Computed values

r²SCAN+rVV10 with HSE06 band edges run on 1T-hafnium disulfide in P3̄m1, No. 164, point defect Ca_Hf (remark: a further charge may be stable) finished: maximum stable charge state = -1 e, lowest stable charge state q = -2 e
RPBE//rev-vdW-DF2 run on reaction Hf(NH2)CpCl2* → Hf(NH2)Cl2* + (Cp)* on Hf/N-terminated HfN(100) (remark: this method puts whole depositions too far uphill) finished: surface reaction energy ΔE, each adsorbate in its own cell = 0.59 eV
RPBE on r²SCAN geometries run on Nb on Zr's site in amorphous Zr41Si11N48, mean over sites (remark: not checked against measurements; a learned potential made the glass; sites were chosen for an easy hop of the host's atom) finished: defect-pair binding energy with a neighbouring V_Zr (positive: attractive, negative: repulsive) = 0.00 eV
rev-vdW-DF2 run on alpha-cristobalite SiO₂ (101) surface carrying 4.9 × 10¹⁴ single silanols/cm², band of the Si-O stretch of OH bonded to Hf and Si (mixed with the C-C stretch of CH3 bonded to C; one mode per cell) at the reacting site after the step O-H* + Hf(OiPr)4 → O-Hf(OiPr)3* + iPrOH, 1.6 nm² cell (remark: not checked against measurements; the product may have lower forms) finished: infrared intensity per cell for polarization perpendicular to the surface = 0.0 km/mol
r²SCAN ΔSCF on r²SCAN+rVV10 geometries run on adsorbate-free Cu (111) facet, W atom (in C5O5W; bonded to 5 C, and to 2 Cu of the surface) of the adsorbed product of the step W(CO)6 → W(CO)5* + CO*, coverage 1.14 per nm² (remark: its lab check passed, but had no case like this; its calibration, in a metal, may not carry over; the product may have lower forms; less sure for a transition metal in a compound) finished: W 4f7/2 core-level binding energy relative to EF (calibrated against one experimental peak) = 31.27 eV
r2SCAN run on amorphous indium gallium zinc oxide with an atomic ratio of In:Ga:Zn = 2:1:1, Ga atom (bonded to 5 O; 3.08 Å from the defect) at an O vacancy holding one H (charge +1; as H on metal; the missing O was bonded to 3 In; nearest metals In at 1.9 Å, In at 2.1 Å, In at 2.3 Å, In at 3.1 Å and Ga at 3.3 Å) (remark: such values missed their lab check; a learned potential made the glass) finished: ⁷¹Ga quadrupolar coupling constant C_Q = 15.4 MHz, η (EFG) = 0.09
r2SCAN run on polar orthorhombic (Pca21) Hf0.5Zr0.5O2 with Al on 6.25% of the cation sites and F on 3.12% of the anion sites, stress-free, one quasi-random Hf15Zr15Al2O62F2 cell, single domain, axis 1 the long one and 3 along the polarization as counted from fluorite (remark: not checked against measurements) finished: second-order elastic constant C44 = 84 GPa, second-order elastic constant C55 = 72 GPa, second-order elastic constant C66 = 109 GPa
rev-vdW-DF2 run on AlClF₂* → AlClF* + F* on the Al-terminated Ni₂Al₃(101̄1) surface (remark: this method puts whole depositions too far uphill) finished: surface reaction energy ΔE, each adsorbate in its own cell = 0.34 eV
HSE06 on r²SCAN+rVV10 geometries run on (Bi, Sc) co-substituted perovskite CaTiO₃ (1 Bi on Ca sites and 1 Sc on Ti sites per 8 formula units), one quasi-random cell, stress-free (remark: not checked against measurements; the perovskite cell's tilts and polarity may come from its cation order) finished: formation energy relative to 0.875 perovskite CaTiO₃ + 0.125 perovskite BiScO₃ = 52.5 meV per formula unit
ωB97X-D3(BJ) run on bimolecular metathesis of gaseous SiH₂(CH₂CH₃)(N(CH₃)₂) and Zn(C₂H₅)₂ to gaseous SiH(CH₂CH₃)₂(N(CH₃)₂) and ZnH(C₂H₅) finished: entropy of the singlet transition state relative to the separated reactants at 298 K and 1 bar = -212.3 J/(mol K), zero-point energy correction to the activation enthalpy from separated reactants (singlet pathway) = 4.8 kJ/mol
HSE06 run on vacant C site near the interface of SiO₂ on 4H-SiC(11̄00), 2.1 Å into the 4H-SiC from interface 2, at a site bonded to 4 Si (remark: one site in one model) finished: net spin polarization N↑ − N↓ in charge state -1 = 1 μB, minimum Si–Si distance across the vacancy (q = -1) = 2.39 Å, highest Hirshfeld atomic spin density, on Si, q = -1 = 0.25 μB
LAK on r²SCAN geometries run on AlSb (F-43m) with Si on 1.56% of the Sb sites (2.7×10²⁰ cm⁻³), periodic array of neutral dopants, at the undoped r2SCAN+rVV10 lattice, no spin-orbit coupling (remark: not checked against measurements) finished: L-valley offset from the conduction band edge in the undoped material = 0.216 eV, dopant-induced change in the L-valley offset from the conduction band edge = -0.002 eV, conduction valley offset ΔEΓ from the band edge (undoped host) = 0.706 eV, Gamma-valley energy shift with respect to the CB edge due to doping = -0.004 eV
r²SCAN+rVV10 run on bare (111)-oriented Ir, loss peak (mostly the symmetric C-H stretch of CH3 bonded to Al) in the infrared difference spectrum (after less before, reacting groups only, field normal to the surface, 20 cm-1 line width) of the step Cl* + AlMe2* → AlMe2Cl (earlier: AlMe2Cl monomer dissociates at its bond to Cl), 1.0 nm² cell (remark: not checked against measurements; the product may have lower forms) finished: per-cell reduction in infrared intensity IIR, from peak height as a single-line equivalent = 3.6 km/mol
r²SCAN+rVV10 run on individual Os atom on an uncovered InAs(110) substrate (remark: the adatom is metastable, as it's lower once it enters or rearranges the surface) finished: shortest adatom–As bond length at the global-minimum site = 2.31 Å, adatom height at the lowest-energy site, relative to the outermost atom of the clean surface = 0.91 Å, Bader charge at the most stable site = -0.29 e, magnitude of the adatom's Hirshfeld magnetic moment (spin only) at the lowest-energy site = 0.00 μB
PBEsol on HSE06 geometries run on baddeleyite-type hafnium oxide, nearest-neighbor S_O–S_O pair, charge -1, spin 1/2, on the O site with 3 Hf at a mean 2.08 Å and the O site with 3 Hf at a mean 2.08 Å, about C1 symmetry, nucleus: Hf with 5 O at 2.08 to 2.38 Å and 2 S at 2.41 to 2.45 Å, with the most spin finished: N↑ − N↓ in the atom's Voronoi cell = 0.223 electrons
rev-vdW-DF2 run on pristine TiC(100), ordered monolayer of the phosphonic acid C4H11O3P (R-PO(OH)2 → RPO3H* + ½ H2, R = butyl), 3.57 molecules per nm², 1 per cell finished: no. of gauche bonds in tails = 0 per cell, mean number of surface anchoring bonds = 2 per molecule, mean d(O_mol–Ti_surf) = 2.05 Å